Simulation summary

When KTlSe (space group F-43m) is calculated with HSE06, the formation energy from the elements is -0.71 eV atom⁻¹.
We ran r2SCAN on LiMn2C2 (space group I4/mmm) (remark: the magnetic order is undecided) and found that its maximum local magnetic moment is 1.58 μ_B, its magnetisation μ0M is 0.63 T, its spin polarization ratio at the Fermi energy (absolute value) is 31 % and its ferromagnetic stabilization energy relative to the lowest competing magnetic order is 4 meV per magnetic atom.
We ran r2SCAN on BaPdC2 (space group P4/nmm) and found that its average volume per atom is 22.6 Å³ per atom.
When MnCr2O8 (space group P-1) is calculated with r2SCAN+U, the average volume per atom is 13.6 Å³ per atom.
When BaS (space group Pm-3m) is calculated with G0W0 from HSE06, the lowest direct HSE06+G0W0 bandgap is 3.28 eV and the smallest vertical gap relative to the band gap Eg, both from HSE06-based G₀W₀ is 0.09 eV. In experiments on BaS (phase not stated), the smallest direct gap is 3.94 eV (2 K, at X).
When Cs3RbAl4Cl16 (space group Pmn21) is calculated with r2SCAN, the average volume per atom is 32.2 Å³ per atom.
We ran r2SCAN on Cs2AgCeBr6 (space group Fm-3m) and found that its average volume per atom is 37.6 Å³ per atom.
We ran HSE06 on SrCa2MoO6 (space group R3) and found that its calculated band gap Eg is 4.06 eV.
We ran r2SCAN on NaAuO2 (space group Pmma) and found that its net magnetic moment μ is 0.00 Bohr magnetons per atom.
We ran r2SCAN+U+rVV10 on MnNbF8 (space group Cmmm) and found that its net magnetic moment μ is 0.00 Bohr magnetons per atom.
We ran r2SCANh on KNiO2 (space group C2/m) and found that its band gap calculated with the r2SCANh hybrid functional is 1.84 eV and its Eg,dir − Eg (r2SCANh) is 0.17 eV.
When B12O17Cl2 (space group C2) is calculated with r2SCAN+rVV10, the density ρ is 2.29 g/cc and the energy of cohesion is 6.51 eV atom⁻¹.
We ran r2SCAN on KVN2 (space group I-42d) and found that its formation energy from the elements is -0.95 eV atom⁻¹.
When UNBr (space group P4/nmm) is calculated with r2SCAN+rVV10, the bulk modulus B is 49 GPa.
When Cs3Rb (space group R-3m) is calculated with r2SCAN+rVV10, the calculated band gap Eg is 0.00 eV.
When ThCoSi (space group Cmcm) is calculated with PBE, the net magnetic moment μ is 0.00 Bohr magnetons per atom.
We ran r2SCAN+rVV10 on Sr2CoMoO6 (space group R-3) and found that its net magnetic moment μ is 0.00 Bohr magnetons per atom.
We ran r2SCAN on Ag2RuTaO6 (space group R-3) and found that its maximum local magnetic moment is 1.36 μ_B, its magnetisation μ0M is 0.00 T, its spin polarization ratio at the Fermi energy (absolute value) is 0.0 % and its ferromagnetic stabilization energy relative to the lowest competing magnetic order is -121 meV per magnetic atom.
We ran r2SCAN on LiMnCo4Si2 (space group I41/amd) and found that its average volume per atom is 10.4 Å³ per atom.
We ran r2SCAN+rVV10 on Rb2PdI5 (space group P4/mmm) and found that its average volume per atom is 41.4 Å³ per atom.
When Ca6PtHg3 (space group Immm) is calculated with r2SCAN, the formation energy from the elements is -0.60 eV atom⁻¹.
We ran r2SCANh on weberite-type La3TaO7 (space group Cmcm) and found that its calculated minimum direct band gap is 4.98 eV, its density ρ is 7.17 g/cc and its ΔE vs. competing phases is -53 meV per atom. In experiments on it, the band gap is 4.6 eV (orthorhombic weberite).
When Mg2In5Bi (space group P4/mmm) is calculated with PBE, the average volume per atom is 26.5 Å³ per atom.
When BaSb2N4 (space group Pnma) is calculated with r2SCAN+rVV10, the calculated band gap Eg is 0.45 eV.
We ran PBE on GdMgN2 (space group R-3m) and found that its density ρ is 6.58 g/cc, its ΔE vs. competing phases is 273 meV per atom, its energy of cohesion is 4.75 eV atom⁻¹ and its DOS at EF is 0.41 per eV per atom.
When K2HP3O9 (space group P1) is calculated with DD-r2SCANH, the calculated band gap Eg is 9.95 eV.
When Lu2Co2Ga (space group Immm) is calculated with r2SCAN, the net magnetic moment μ is 0.00 Bohr magnetons per atom.
When Cs2KNiF6 (space group Fm-3m) is calculated with r2SCAN+U, the net magnetic moment μ is 0.30 Bohr magnetons per atom.
We ran r2SCAN+U on Cs2MnVF6 (space group P4/mmm) and found that its rigidity modulus is 37 GPa and its elastic modulus (E) is 95 GPa.
When KN3 (space group Pnnm) is calculated with PBE0, the calculated minimum direct band gap is 6.64 eV and the density ρ is 1.66 g/cc. Measurements on KN3 (body-centred tetragonal, I4/mcm) find a density of 2.04 g/cm³.
When Li3Ni4PtGa2 (space group R-3m) is calculated with r2SCAN, the formation energy from the elements is -0.36 eV atom⁻¹.
We ran r2SCAN on Pt2CuGa (space group I4/mmm) and found that its rigidity modulus is 67.7 GPa and its elastic modulus (E) is 184 GPa.